Computed values

formula, symmetry, system, theory, remark, result
NiMn2TiO6, "R3, #146", -, LDA, -, largest local spin magnetic moment μ_spin 3.745 μ_B
Ga4Al4Sb5As3, "P3m1, #156", "-2.25% biaxial strain in (11-20), no Poisson relaxation", r²SCAN, -, mean nearest-neighbour distance 2.519 Å; smallest first-neighbour distance of arsenic 2.429 Å; maximum distance from As to its first-shell neighbors 2.520 Å
Ag2CdS2, "P21/c, #14", -, vdW-DF, doubtful: the gap is so narrow that the bands may be crossed or inverted, calculated lowest direct bandgap 0.143 eV
MnIr2Al4, "R-3m, #166", -, LDA, -, V/N 14.3 Å^3/atom
Ca2Pd6Ga, "C2/m, #12", uniaxial strain ε = +2% along [100], HISS, -, calculated E_gap 0.00 eV
C12H18Cd2Cl4N6Te2, P-1, -, PET-OMat-S+D3(BJ) (machine-learned potential), -, V/N 12.8 Å^3/atom
Ni7Cu2, "P-62m, #189", -, PBEsol, -, lowest Γ-point phonon frequency excluding acoustic modes (imaginary reported as negative) 30.52 cm-1
ScP, Fm-3m, on the lattice of GaP, GAM, -, bulk elastic modulus 122 GPa